Calculated properties

## 2H-MoS2 (space group P63/mmc), Gd on Mo's site
DD-RSH-CAM results
nearest-neighbour distance dNN of Gd (neighbour: S), charge 0: 2.60 Å
magnitude of the Gd displacement from its lattice site for defect charge 0: 0.03 Å
nearest-neighbour distance dNN of Gd (neighbour: S), charge -1: 2.60 Å
magnitude of the Gd displacement from its lattice site for defect charge -1: 0.02 Å
nearest-neighbour distance dNN of Gd (neighbour: S), charge -2: 2.60 Å
magnitude of the Gd displacement from its lattice site for defect charge -2: 0.02 Å